Calculated properties

Compound	Symmetry	System	Functional	Remark	Result
Zn and Ti co-doped wurtzite AlN (16.7% and 16.7% of cation sites, respectively)	-	(0001) film, 0% biaxial strain, one Al<sub>32</sub>Zn<sub>8</sub>Ti<sub>8</sub>N<sub>48</sub> SQS	DFT (LDA)	not checked against measurements	c-axis longitudinal speed of sound under open-circuit conditions 8.90 km/s
third intermediate in the aqueous cleavage of the Sb-O bond of Sb(OH)2-OSb(OH)2 (a cluster model of the native oxide of a III-V compound of Sb) by F⁻	-	3 further explicit waters, etchant at 1 mol/L, associative path; at this point: adduct	ωB97M-V/SMD//B3LYP-D4	-	Wiberg bond index of the Sb–O bond to the leaving group 0.19; charge of the central Sb in Knizia's intrinsic atomic orbital scheme 1.56 e; IAO charge on the leaving O -0.90 e; WBI of the newly formed Sb–F bond 0.42
solid Hf(C5H4SiMe3)(C7H7) (C5H4SiMe3 has SMILES C[Si](C)(C)c1cc[cH-]c1, C7H7 has SMILES C1=CC=C[CH-]C=C1)	-	molecular crystal, space group P21/c, 4 formula units per primitive cell, hypothetical packing copied from the Zr analogue	rev-vdW-DF2	-	calculated density 1.924 g/cm^3; lattice parameter (unique axis) 10.980 angstrom; wavenumber of the lowest-lying optical phonon at the Brillouin zone center 19 cm^-1
magnesia (MgO)	-	C incorporated on the O sublattice, charge +3, spin 1/2, about Cs symmetry, nucleus: O with 6 Mg at 2.07 to 2.15 Å, 2.48 Å from the atom with the most spin	hybrid DFT (HSE06)	this charge is never the stable one	PAW-sphere p spin population of the atom 0.045 electrons
InGaZnO<sub>4</sub> in the amorphous phase	-	In atom (with a share of the trapped electrons; neighbours O at 2.14, 2.25, 2.26, 2.29 and 2.46 Å; nearest metal Zn at 2.69 Å; 1.94 Å from the defect) at an O vacancy (charge 0; the missing O was bonded to 1 In and 3 Zn; nearest metals Zn at 1.6 Å, Zn at 1.8 Å, In at 1.9 Å, Zn at 2.5 Å and Ga at 3.3 Å)	DFT (r2SCAN)	not checked against measurements; a learned potential made the glass; with the core hole its sign may differ	initial-state contribution to the In 1s binding energy shift from the average over In atoms in the defect-free film 0.17 eV; initial-state In 1s core-level shift (CLS) from the same atom's binding energy in the pristine structure 0.28 eV
N-decorated O vacancy near the interface of amorphous SiO<sub>2</sub> on amorphous InGaZnO<sub>4</sub> (interface model 2)	-	0.5 Å into the a-InGaZnO<sub>4</sub> from interface 1	hybrid DFT (HSE06)	one site in one model; a metastable level; the glass itself may hold the carrier; includes a wider rearrangement of the stack; this method missed its lab check	+1/0 CTL referenced to the VBM of amorphous InGaZnO<sub>4</sub> 0.59 eV
Zn-substituted wurtzite GaN, 12.5% on cation sites, with 4.17% of N sites vacant to compensate	-	σ = 0, single SQS configuration, Ga<sub>42</sub>Zn<sub>6</sub>N<sub>46</sub>	r2SCAN+rVV10	not checked against measurements	low-frequency dielectric constant for E ⊥ c, clamped cell 9.75; static relative permittivity ε<sub>r</sub> along c at constant strain 10.72
B20 PtAl	P2<sub>1</sub>3	-	r2SCAN + Boltzmann transport	this method missed its lab check	ρ<sub>ph</sub>(295 K) 22.5 μΩ·cm; ρ<sub>ph</sub>(373 K) 28.8 μΩ·cm; ρ<sub>ph</sub>(673 K) 51.5 μΩ·cm